Computed values

| crystal | case | method | remark | result |
|---|---|---|---|---|
| amorphous Al2O3 capped with amorphous HfO2 | O atom (bonded to 3 Al at 1.73 to 1.94 Å; 3.7 Å from the defect's centre; 3.7 Å into the amorphous Al2O3 from the interface) at interstitial H (charge -1; 4.7 Å into the amorphous Al2O3 from the interface) in a stack | HSE06 ΔSCF | atoms' shifts narrowly missed their lab check; one small model of the interface; not converged with the cell's size | O 1s binding energy shift with respect to the same atom without the defect -0.46 eV |
| bare hexagonal La2O3(0001) surface | surface O atom (bonded to 3 La, and to B of the adsorbate; 0.1 Å above the adsorbate-free surface's top heavy atom) beside reacted B2H6 (rearranged), coverage 0.83 per nm² | r²SCAN ΔSCF on r²SCAN+rVV10 geometries | its lab check passed, but had no case like this; the substrate's O line converged slowly; other products may be lower; a little less sure, as it converged slowly | O 1s CLS relative to the substrate component 1.78 eV; final-state (screening) contribution to the O 1s binding energy shift from the substrate line 0.85 eV |
| a-In-Zn-O (cation ratio In:Zn = 2:1) | O atom (of a hydroxyl; neighbours Zn at 1.99 Å (which has 4 O), In at 2.30 Å (6 O), In at 2.46 Å (6 O); H at 0.983 Å; 0.98 Å from the defect) at interstitial H (charge +1; as a hydroxyl; nearest metals Zn at 2.4 Å, Zn at 2.6 Å, In at 2.7 Å, In at 2.9 Å and In at 2.9 Å) | HSE06 ΔSCF on r²SCAN geometries | a learned potential made the glass; without the cell's charged background, about 0.2 eV higher per unit of positive charge | EB(O 1s) − ⟨EB(O 1s, defect-free film)⟩ 1.85 eV |
| amorphous Ga2O3 | O atom (of a hydroxyl; neighbours Ga at 1.96 Å (which has 5 O), Ga at 1.99 Å (5 O); H at 0.988 Å; 0.99 Å from the defect) at interstitial H (charge -1; as a hydroxyl; nearest metals Ga at 2.4 Å, Ga at 2.6 Å, Ga at 2.6 Å, Ga at 2.7 Å and Ga at 2.8 Å) | r²SCAN ΔSCF | a learned potential made the glass; metals trap two of the electrons; includes a lasting rearrangement of the glass; without the cell's charged background, about 0.2 eV higher per unit of positive charge | EB(O 1s) − ⟨EB(O 1s, defect-free film)⟩ 0.11 eV |